Simulation summary

| Crystal | Symmetry | System | Theory | Remark | Result | experimental value |
|---|---|---|---|---|---|---|
| InSbTe3 | - | neutral Te vacancy (next to 3 In and 3 Sb) in a sheet, 20-atom cell | DFT (PBE) | doubtful | electron work function 4.33 eV | - |
| Cd$_2$SbPS$_6$ | #8 | 2D sheet, 2 layers | PBE+D3 | doubtful | electron affinity (EA) 4.94 eV | - |
| TiTa (010) surface | #65 | 4.6 Å film | vdW-DF-cx | doubtful: it includes the strain energy of another functional's geometry | E$_{surf}$ 2.39 J/m² | - |
| Y$_3$BiO$_4$Se$_2$ | #38 | - | DFT (PBEsol) | - | formation energy from the elements -2.63 eV/atom | - |
| vacancy-ordered double perovskite Rb$_2$WCl$_6$ | - | V$_{Cl}^{×}$ center, 36-atom cell, from the pure elements | r²SCAN+SOC | doubtful: it includes the strain energy of another functional's geometry | formation energy 3.33 eV | - |
| Bi$_3$SbSe$_4$Te$_2$ | - | 2D sheet | DFT (PBE) | - | electron affinity (EA) 4.84 eV | - |
| ordered Sc$_{0.75}$Al$_{0.25}$N | #139 | In$_{Al}$ center, 1 in 4 | DFT (r2SCAN) | - | ΔE$_{sub}$ 2.46 eV | - |
| Li$_3$PSeS$_3$ | #8 | - | DFT-LDA | - | calculated largest gap near E$_F$ 2.436 eV; calculated HOMO-LUMO gap 2.436 eV | - |
| ordered In$_{0.5}$Al$_{0.5}$Sb | #156 | Si$_{Al}$ center, under -1.2% of biaxial strain in the (0001) plane, 1 in 9 | DFT (PBE) | - | calculated HOMO-LUMO gap 0.000 eV | - |
| Zn4SSe3 | R3m | (11-20) surface, 3.9 Å film | DFT (PBEsol) | - | electron affinity (EA) 3.32 eV | - |
| Ge$_5$Si$_7$ | #1 | Sb$_{Ge}$ center (site 5 of 5), 1 in 10 | DFT (PBEsol) | - | length of lattice vector a 3.931 Å; b-axis length 6.871 Å; unit-cell parameter c 10.35 Å; mean dopant–neighbour distance over the 4 closest atoms 2.581 Å; volumetric strain based on volume per atom 1.638 % | - |
| rhombohedral Sb (11$\bar{2}$0) surface | - | 10.9 Å film | DFT (PBE) | - | mean nearest-neighbour distance 2.853 Å; height difference between the highest and lowest nuclei in the film 8.442 Å; minimum interatomic distance 2.759 Å | - |
| ordered Hf$_{0.5}$Ti$_{0.5}$SiC$_2$ | #156 | - | DFT (PBE) | - | length of lattice vector a 3.251 Å; unit-cell parameter c 10.95 Å; crystal density 5.477 g/cm^3; mean nearest-neighbour distance 1.959 Å; minimum interatomic distance 1.902 Å | - |
| HfO2 | Pca21 | (100) surface, 7.9 Å film | HSE03 | doubtful: the cells may differ in a second way, such as a distortion that only some of them made, so their differences needn't come from the stated change | calculated smallest valence-to-conduction band gap at the same k-point 5.288 eV | bulk HfO2 (phase not stated): smallest direct gap = 5.9 eV |
| LiAlO$_2$ (001) surface | #92 | 4.7 Å film | DFT (PBEsol) | - | calculated E$_g$ 3.53 eV | - |
| B33 NiTi | Cmcm | - | DFT (PBE) | - | formation energy from the elements -0.40 eV/atom | NiTi (phase not stated): formation enthalpy = -16.05 kcal/mol, or -0.348 eV/atom (298 K) |
| ordered Sn$_{0.5}$Ge$_{0.5}$O$_2$ (001) surface | #113 | 12.2 Å film | PBE+D3(BJ) | doubtful: the gap is so narrow that the bands may be crossed or inverted | calculated smallest valence-to-conduction band gap at the same k-point 0.018 eV | - |
| PtTe (10$\bar{1}$0) surface | #194 | 7.3 Å film | DFT (PBEsol) | - | average DOS within approximately ±0.2 eV of the Fermi level 0.521 states/eV per atom | - |
| Ti2Co3GeSi3 | Amm2 | - | DFT (PBE) | - | length of lattice vector a 3.722 Å; b-axis length 10.66 Å; unit-cell parameter c 5.989 Å; crystal density 6.003 g/cm^3; mean nearest-neighbour distance 2.392 Å; average distance d$_{avg}$ from Ti to the 12 nearest atoms 2.743 Å | - |
| Cd$_2$HgSeTe$_2$ (11$\bar{2}$0) surface | #156 | 4.5 Å film | SCAN | - | ionisation energy 5.53 eV | - |
| Mo$_2$CuNiAl$_8$ | #123 | Cu$_{Mo}^{×}$ center (next to 8 Al and 2 Cu), 24-atom cell, from the pure elements | DFT-LDA | doubtful: it includes the strain energy of another functional's geometry | formation energy 2.14 eV | - |
| GaAl4P5 | Imm2 | - | PBEsol+D3(BJ) | doubtful: it includes the strain energy of another functional's geometry | formation energy from the elements -0.48 eV/atom | - |
| LiCl | - | (110) film, about 7 Å thick, with Ag for the outermost Li | DFT (r2SCAN) | - | ionisation energy 6.18 eV | - |
| β-Ga$_2$O$_3$ (100) surface | - | 6.1 Å film | PW91 | - | calculated smallest valence-to-conduction band gap at the same k-point 1.965 eV | bulk Ga2O3 (β, C2/m): smallest direct gap = 4.9 eV (ARPES) |
| Ta$_2$NbC$_3$ | #164 | N$_{i}^{×}$ center, 24-atom cell | DFT (r2SCAN) | - | maximum atomic displacement in the host lattice 0.198 Å | - |
| CaCu5-type LaCu$_5$ | - | Au$_{Cu}$ center (8-fold site), 10% Au | DFT (PBEsol) | - | unit-cell parameter c 4.101 Å; mean dopant–neighbour distance over the 8 closest atoms 2.621 Å; volumetric strain based on volume per atom 3.317 % | - |
| TaVRu2 | P4/mmm | - | DFT (PBEsol) | - | elastic constant C$_{13}$ 226.0 GPa; elastic constant C$_{33}$ 362.8 GPa; elastic constant C$_{44}$ 82.62 GPa; Voigt-Reuss-Hill Poisson ratio ν$_{VRH}$ 0.361; longitudinal acoustic velocity (polycrystalline average) 5.531 km/s; v$_t$ (polycrystal) 2.582 km/s | - |
| YB$_4$ (100) surface | #127 | 3.5 Å film | DFT (r2SCAN) | doubtful: it includes the strain energy of another functional's geometry | E$_{surf}$ 2.08 J/m² | - |
| CoPt (11$\bar{2}$0) surface | #166 | 9.3 Å film | DFT-LDA | - | total magnetic moment per atom 1.10 μ_B/atom | - |
| GaAlSe$_3$ | #161 | - | PET-MAD-S 1.6+D3(BJ) (machine-learned potential) | - | formation energy from the elements -0.71 eV/atom | - |
| WZ InP (10$\bar{1}$0) surface | - | 7.1 Å film | DFT-LDA | - | ionisation energy 5.33 eV | InP (F-43m): ionisation energy = 5.7 eV (photoemission threshold) |
| CoAl | P4/mmm | Zn substituting for Al, under -0.5% of biaxial strain in the (001) plane, 1 in 16 | PET-OMat-S (machine-learned potential) | - | ΔE$_{sub}$ 1.07 eV | - |